Simulation summary

SiH<sub>2</sub>Cl<sub>2</sub>* → SiHCl<sub>2</sub>* + H* on I-precovered, Si-terminated Mo<sub>3</sub>Si(110) (5.9 I/nm²), periodic surface cell of 1.35 square nanometres / optB88-vdW//rev-vdW-DF2 (remark: the same calculation in rev-vdW-DF2 missed its lab check on clean surfaces' barriers; any barrier to entering the layer is left out) / transition-state energy relative to the gas-phase reactant 0.83 eV
reaction Ir(cod)(Cp)* → Ir(cyclo[CCH2CH2CHCHCH2CH2CH])(Cp)* + H* on Ir(111) precovered with 1.2 (Cp) per nm², 1.61 nm² cell, cod: 1,5-cyclooctadiene / rev-vdW-DF2 (remark: this method missed its lab check on clean surfaces' barriers; any barrier to entering the layer is left out) / transition-state energy relative to the gas-phase reactant -0.36 eV
reaction Mo(C<sub>6</sub>H<sub>6</sub>)<sub>2</sub>* → Mo(C<sub>6</sub>H<sub>6</sub>)* + C<sub>6</sub>H<sub>6</sub>* on Si-terminated tetragonal MoSi<sub>2</sub>(112) precovered with 19.4 Mo per nm², periodic surface cell of 1.65 square nanometres / rev-vdW-DF2 (remark: this method missed its lab check on clean surfaces' barriers; the barrier may be far too high, as the path may not begin at the reactant's lowest pose; the surface itself rearranges; only an estimate, as no saddle converged) / transition-state energy relative to the gas-phase reactant -4.71 eV
CH<sub>3</sub>CH<sub>2</sub>I* dissociation to C<sub>2</sub>H<sub>5</sub>* + I* on PF<sub>3</sub>/Ru(0001) with 2.9 PF<sub>3</sub> species/nm², periodic surface cell of 1.02 square nanometres / optB88-vdW//rev-vdW-DF2 (remark: the same calculation in rev-vdW-DF2 missed its lab check on clean surfaces' barriers; any barrier to entering the layer is left out) / transition-state energy relative to the gas-phase reactant -1.08 eV
reaction Rh(acac)(cod)* → Rh(cyclo[CH2CH2CHCHCH2CHCHCH])(acac)* + H* on Rh(211) precovered with 5.6 CH3 per nm², 1.78 nm² cell, acac: acetylacetonate, cod: 1,5-cyclooctadiene / RPBE//rev-vdW-DF2 / transition-state energy relative to the gas-phase reactant 5.28 eV
reaction SiH3CH3* → CH3* + SiH3* on Si-terminated MnP-type RhSi(011) (axes b < a < c) precovered with 10.1 F per nm², periodic surface cell of 1.58 square nanometres / rev-vdW-DF2 (remark: this method missed its lab check on clean surfaces' barriers; the layer has a lower arrangement that the search missed; the saddle has no imaginary mode on a rigid slab; the surface itself rearranges; counts from the reactant's rearranged layer; the top may be too high, as its layer is in a higher form than the reactant's; may include a further rebuilding of the surface) / transition-state energy relative to the gas-phase reactant 1.02 eV
*HCOOH → *CHOH + *O on Mo(321) predosed with iodine to 5.4 atoms nm⁻², periodic surface cell of 1.11 square nanometres / rev-vdW-DF2 (remark: this method missed its lab check on clean surfaces' barriers; the layer rearranges into a higher form than its reference, and a lower one may exist; any barrier to entering the layer is left out) / transition-state energy relative to the gas-phase reactant -0.32 eV
reaction Ni(Me-amd)2* → Ni(Me-amd)* + Me-amd* on Al/Ni-terminated NiAl(110) precovered with 7.3 CH3 per nm², 1.64 nm² cell, Me-amd: N,N'-dimethylacetamidinate / optB88-vdW//rev-vdW-DF2 (remark: the same calculation in rev-vdW-DF2 missed its lab check on clean surfaces' barriers; any barrier to entering the layer is left out) / transition-state energy relative to the gas-phase reactant -0.91 eV
SiH<sub>2</sub>Cl<sub>2</sub>(ads) → SiHCl<sub>2</sub>(ads) + H(ads) on Si-terminated NiSi<sub>2</sub>(111), CH<sub>2</sub>CHCH<sub>2</sub>-precovered at 5.2 nm⁻², periodic surface cell of 1.15 square nanometres / r2SCAN+rVV10//rev-vdW-DF2 (remark: the same calculation in rev-vdW-DF2 missed its lab check on clean surfaces' barriers; the layer has a lower arrangement that the search missed; the barrier may be too high, as the path starts above the reactants' lowest state; the surface itself rearranges; the layer rearranges into a higher form than its reference, and a lower one may exist; the search may have missed a lower arrangement of the layer) / transition-state energy relative to the gas-phase reactant 1.33 eV / E<sub>TS</sub>(covered) − E<sub>TS</sub>(clean), both relative to the gas phase 1.14 eV
the reaction Ti(CH3)2Cp2* → Ti(CH3)2(Cp)* + (Cp)* on Si-terminated C54-TiSi2(111) precovered with 7.7 CH3 per nm², 1.82 nm² cell / RPBE//rev-vdW-DF2 (remark: the surface itself rearranges; only an estimate, as no saddle converged) / transition-state energy relative to the gas-phase reactant 3.51 eV
reaction AlH3(N(CH3)3)* → AlH2(N(CH3)3)* + H* on Al/Sc-terminated Al3Sc(111) precovered with 3.4 N(CH3)2 per nm², periodic surface cell of 1.16 square nanometres / optB88-vdW//rev-vdW-DF2 (remark: the same calculation in rev-vdW-DF2 missed its lab check on clean surfaces' barriers; the layer rearranges into a higher form than its reference, and a lower one may exist) / transition-state energy relative to the gas-phase reactant -0.46 eV
the reaction SiHCl3* → SiHCl2* + Cl* on Ni-terminated δ-Ni2Si(100) (axes b < a < c) precovered with 13.4 Si per nm², 1.05 nm² cell / RPBE//rev-vdW-DF2 / transition-state energy relative to the gas-phase reactant 0.94 eV
reaction Si<sub>3</sub>H<sub>8</sub>* → SiH<sub>3</sub>SiH<sub>2</sub>SiH<sub>2</sub>* + H* on Co/Si-terminated CoSi(100) precovered with 1.9 (Cp) per nm², periodic surface cell of 1.56 square nanometres / optB88-vdW//rev-vdW-DF2 (remark: the same calculation in rev-vdW-DF2 missed its lab check on clean surfaces' barriers) / transition-state energy relative to the gas-phase reactant -2.53 eV
reaction AlCl3* → AlCl2* + Cl* on Al-terminated θ-CuAl2(001) precovered with 2.2 hfac per nm², 1.83 nm² cell, hfac: hexafluoroacetylacetonate / rev-vdW-DF2 (remark: this method missed its lab check on clean surfaces' barriers; the surface itself rearranges; counts from the reactant's rearranged layer; the search may have missed a lower arrangement of the layer) / transition-state energy relative to the gas-phase reactant -0.82 eV
SiH<sub>4</sub>(ads) → SiH<sub>3</sub>(ads) + H(ads) on Si-terminated TaSi<sub>2</sub>(10-12), CH<sub>3</sub>O-precovered at 7.9 nm⁻², periodic surface cell of 1.53 square nanometres / rev-vdW-DF2 (remark: this method missed its lab check on clean surfaces' barriers; the layer has a lower arrangement that the search missed; the surface itself rearranges; counts from the reactant's rearranged layer; the top may be too high, as its layer is in a higher form than the reactant's; the search may have missed a lower arrangement of the layer; may include a further rebuilding of the surface; any barrier to entering the layer is left out) / transition-state energy relative to the gas-phase reactant 0.06 eV
Al(CH<sub>3</sub>)<sub>2</sub>Cl* → Al(CH<sub>3</sub>)<sub>2</sub>* + Cl* on O-precovered, Al-terminated RuAl(100) (16.7 O/nm²), periodic surface cell of 1.07 square nanometres / RPBE//rev-vdW-DF2 (remark: the layer has a lower arrangement that the search missed; the surface itself rearranges; counts from the reactant's rearranged layer; any barrier to entering the layer is left out) / transition-state energy relative to the gas-phase reactant -1.29 eV